Calculations on VN4 in P-1 with DFT-PBEsol (remark: not the ground state) yield a formation energy per atom of 0.11 eV/atom.
Calculations on La4Y2Ge3Se3 in C2/m with DFT-r2SCAN yield a formation energy per atom of -1.65 eV/atom.